First-principles data

formula	space group	functional	result
BaZn2(BO3)2	P2_12_12_1, orthorhombic	r2SCAN	αh 21.3
Au2AgSn	Pmmn	r2SCAN	EFG Vzz (Au) -7.02 ×10²¹ V/m²; EFG asymmetry (Au) 0.39; magnitude of CQ(Au) 92.8 MHz; highest NQR transition frequency for Au 47.6 MHz; EFG asymmetry (Ag) 0.40
Rb2VCl4	I4/mmm, tetragonal	r²SCAN + SOC	magnetocrystalline anisotropy constant 0.0048 MJ/m³; magnetocrystalline anisotropy energy 0.0059 meV per magnetic atom
La2AuO2	I4/mmm, tetragonal	r2SCAN	magnitude of CQ(Au) 444 MHz; highest NQR transition frequency for Au 222 MHz